amorphous indium gallium oxide with an atomic In:Ga ratio of 1:2, O atom (bonded to 2 In and 2 Ga; 2.64 Å from the defect) at an O vacancy (charge +2; the missing O was bonded to 3 Ga; nearest metals Ga at 1.8 Å, Ga at 2.1 Å, Ga at 2.8 Å, In at 3.1 Å and Ga at 3.5 Å) | HSE06 on r2SCAN geometries (remark: such values missed their lab check; a learned potential made the glass) | quadrupole coupling C_Q of ¹⁷O: 2.23 MHz
amorphous gallium zinc oxide with an atomic Ga:Zn ratio of 5:1, O atom (bonded to 3 Ga; 3.36 Å from the defect) at an O vacancy holding two H (charge 0; as two H on metals; the missing O was bonded to 3 Ga; nearest metals Ga at 1.7 Å, Ga at 1.9 Å, Ga at 2.3 Å, Ga at 3.3 Å and Ga at 3.4 Å) | HSE06 on r2SCAN geometries (remark: such values missed their lab check; a learned potential made the glass) | quadrupole coupling C_Q of ¹⁷O: 5.77 MHz